Simulation summary

At the LDA level, a 2D form of GeBi2Te4 shows a conduction band minimum below the vacuum level of 4.4 eV.

At the r2SCAN level, a 2D form of PtZrTiS6 (+3% biaxial strain in its plane) shows a conduction band minimum below the vacuum level of 5.4 eV.

According to SCAN, a 2D form of tin disulfide (SnS2) has a conduction band minimum below the vacuum level of 5.2 eV.

According to PBEsol, a 2D form of GeSnS2Se2 (-1.2% uniaxial strain along a shortest lattice vector) has a conduction band minimum below the vacuum level of 5.5 eV.

According to PBEsol, a 2D form of hafnium diselenide (HfSe2) has a conduction band minimum below the vacuum level of 5.0 eV.

According to r2SCAN, a 2D form of InSbSeTe2 (remark: doubtful) has a conduction band minimum below the vacuum level of 4.4 eV.

According to PBEsol, a 2D form of Ti2N2FBr (+0.5% biaxial strain in its plane) (remark: doubtful) has a conduction band minimum below the vacuum level of 6.0 eV.

At the BLYP level, a 2D form of VReS4 shows a conduction band minimum below the vacuum level of 4.3 eV.

According to HSE06@PBE, a 2D form of BiSbSe3 has a conduction band minimum below the vacuum level of 4.9 eV.

According to HSE06@PBE, a 2D form of ZrSSe (-1.6% biaxial strain in its plane) has a conduction band minimum below the vacuum level of 4.8 eV.

According to HSE06@PBE, a 2D form of ZrSnS4 (+0.75% uniaxial strain in its plane, at right angles to a shortest lattice vector) has a conduction band minimum below the vacuum level of 6.0 eV.

According to PBEsol, a sheet of GaS has a conduction band minimum below the vacuum level of 3.8 eV.

According to r²SCAN+rVV10, a 2D form of lead bromide (PbBr2) has a conduction band minimum below the vacuum level of 4.1 eV.

According to r2SCAN, a sheet of WSSe (+2% uniaxial strain along a shortest lattice vector) has a conduction band minimum below the vacuum level of 3.9 eV.

At the SCAN level, a sheet of Sb2S3 (+0.5% biaxial strain in its plane) shows a conduction band minimum below the vacuum level of 5.2 eV.

According to HSE06@PBE, a 2D form of ordered In0.75Ga0.25Te (+4.5% biaxial strain in its plane) (remark: doubtful) has a conduction band minimum below the vacuum level of 4.4 eV.

According to r2SCAN, a 2D form of magnesium iodide (MgI2) has a conduction band minimum below the vacuum level of 2.5 eV.

According to PBEsol, a 2D form of SnZnTe2 (+1.5% biaxial strain in its plane) (remark: doubtful) has a conduction band minimum below the vacuum level of 4.7 eV.

According to r2SCAN, a 2D form of H2FeO2 has a conduction band minimum below the vacuum level of 1.1 eV.

At the PBEsol level, a sheet of LaLuGeI2 (+2.4% biaxial strain in its plane) (remark: doubtful) shows a conduction band minimum below the vacuum level of 4.3 eV.

According to LDA, a sheet of Ga2TeSe (+2% biaxial strain in its plane) (remark: doubtful) has a conduction band minimum below the vacuum level of 4.8 eV.

According to PBEsol, a 2D form of Zr4N4Cl3Br (remark: doubtful) has a conduction band minimum below the vacuum level of 4.7 eV.

At the PBEsol+D3 level, a 2D form of antimony oxysulfide (Sb2OS2) (+4.8% uniaxial strain in its plane, at right angles to a shortest lattice vector) shows a conduction band minimum below the vacuum level of 3.4 eV.

According to LDA, a sheet of Hg3AsSe4I (remark: doubtful) has a conduction band minimum below the vacuum level of 3.6 eV.